Computed values

r2SCAN molecular dynamics predicts that the recoil ejection of HfBr from the surface of rearranged form of bare monoclinic HfO2(001), then modified (O replaced by 2 Br: 0.9 per nm²) (kick along the outward normal to the group HfBr as a whole with ligands that it shared with its neighbours, which has 4 Hf-O and 1 Hf-Br bonds to the surface and whose Hf lies 1.93 Å below the highest atom, 1.06 nm² cell at 0 K, one trajectory after a recoil of 22.05 eV, the departing fragment being the kicked atoms with any ligands that hung on them, less any that have broken away) has a greatest force pulling the departing fragment back of 5.91 eV/Å and an elevation gain of the outgoing fragment where the pull-back force peaks of 1.55 Å.